Calculated properties

At the PBE0-1/3 level, Pb₇SSe₄Te₂ (space group Fmm2) shows a calculated maximum bandgap in the neighbourhood of the Fermi energy of 1.730 eV and a calculated energy gap between occupied and unoccupied states of 1.730 eV.